Computed values

[HSE06] GaSb in R-3m (remark: doubtful: it includes the strain energy of another functional's geometry): E − E_ZB = 90.80 meV per atom
[GGA-PBEsol] wurtzite BP in P63mc: E − E_ZB = 9.45 meV per atom
[GGA-PBEsol] rhombohedral CdO in R3m: E − E_ZB = -7.12 meV per atom
[r²SCAN] wurtzite BAs in P63mc: E − E_ZB = 11.69 meV per atom
[GGA-PBEsol] MgTe in Fm-3m: E − E_ZB = -2.47 meV per atom
[HSE06] hexagonal GaP in P63/mmc (remark: doubtful: it includes the strain energy of another functional's geometry): E − E_ZB = 542.4 meV per atom
[PET-OMat-S (machine-learned potential)] wurtzite CdSe in P63mc: E − E_ZB = 0.14 meV per atom
[GGA-PBEsol] rock-salt BeO: E − E_ZB = 423.6 meV per atom
[SOGGA11-X] hexagonal ZnTe in P6422 (remark: doubtful: it includes the strain energy of another functional's geometry): E − E_ZB = 217.6 meV per atom
[r²SCAN] wurtzite HgS in P63mc (remark: doubtful: it includes the strain energy of another functional's geometry): E − E_ZB = 1.77 meV per atom
[HSE06] NaCl-type ZnSe (remark: doubtful: it includes the strain energy of another functional's geometry): E − E_ZB = 329.7 meV per atom
[HSE12] rock-salt BeTe (remark: doubtful: it includes the strain energy of another functional's geometry): E − E_ZB = 604.2 meV per atom
[GGA-PBEsol] hexagonal SiGe in P-6m2: E − E_ZB = 7.55 meV per atom
[RPA@r2SCAN] InP in P-6m2: E − E_ZB = 446.3 meV per atom
[SevenNet-l3i5+D3(BJ) (machine-learned potential)] B8 BeSe: E − E_ZB = 447.2 meV per atom
[revTPSS] hexagonal GaAs in P63/mmc (remark: doubtful: it includes the strain energy of another functional's geometry): E − E_ZB = 273.4 meV per atom
[TM] tetragonal AlSb in P42/mnm: E − E_ZB = 78.16 meV per atom
[GFN1-xTB (tight binding)] wurtzite AlAs in P63mc: E − E_ZB = 0.25 meV per atom
[HSE06] NiAs-type MgSe in P63/mmc (remark: doubtful: it includes the strain energy of another functional's geometry): E − E_ZB = 19.08 meV per atom